First-principles data

DFT (r2SCAN) run on cubic LiCu4FeO8 (F-43m) finished: formation energy from the elements = -1.00 eV atom⁻¹
r2SCAN+rVV10 run on rhombohedral CsBe2(BO3)F2 (R32) finished: net magnetic moment μ = 0.00 Bohr magnetons per atom
DFT (r2SCAN) run on orthorhombic ScMnGa (Imma) finished: density = 5.48 g cm⁻³, cohesive energy Ec = 3.82 eV atom⁻¹, total density of states (TDOS) at EF = 0.66 per eV per atom
HSEsol run on CsBa3GeCl3 (Pm-3m) finished: mean atomic volume = 35.4 A^3/atom
r2SCAN+rVV10 run on chalcopyrite CdGeAs2 (I-42d) finished: net magnetic moment μ = 0.00 Bohr magnetons per atom
r2SCAN+rVV10 run on rhombohedral ordered RbK2Sb0.5P0.5 (R-3m) finished: elastic bulk modulus = 17 GPa, modulus of elasticity in shear = 10 GPa, Young's modulus E = 25 GPa
DFT (PBE) run on tetragonal Ta2WTe (P4/nmm) finished: density = 13.51 g cm⁻³, cohesive energy Ec = 6.89 eV atom⁻¹, total density of states (TDOS) at EF = 0.74 per eV per atom
r2SCAN+rVV10 run on triclinic Ag2AuCl4 (P-1) (remark: the magnetic order is undecided) finished: maximum local magnetic moment = 0.44 μ_B, volume magnetization μ0M = 0.00 T, energy of the lowest non-ferromagnetic order relative to the ferromagnetic state = -0.9 meV per magnetic atom